PtMn3 (P-4m2, #115)
functional: r2SCAN
L* (CIELAB colour): 75
CIELAB a*: 0.00
CIE b*: -2
metric chroma C*_ab: 2